Ga1 Pd1 Sr1 (P2_1/c); DFT-r2SCAN; Fermi-level density of states 0.36 per eV per atom
La1 Pt2 Sc1 (Amm2); DFT-r2SCAN; Fermi-level density of states 0.63 per eV per atom
Au3 Sr2 Zn5 (Ibam); DFT-r2SCAN; Fermi-level density of states 0.43 per eV per atom
Ni1 Rh1 Sc2 (P4/mmm); DFT-r2SCAN; Fermi-level density of states 0.54 per eV per atom
LaAg4ZnAl2 (R-3m); DFT-r2SCAN; Fermi-level density of states 0.42 per eV per atom
Ag3 Ga1 Mg3 Zn2 (P-62m); DFT-r2SCAN; Fermi-level density of states 0.27 per eV per atom
ScZrIrPd (F-43m); DFT-r2SCAN; Fermi-level density of states 0.60 per eV per atom
SrYNi2Ge4 (Amm2); DFT-r2SCAN; Fermi-level density of states 0.37 per eV per atom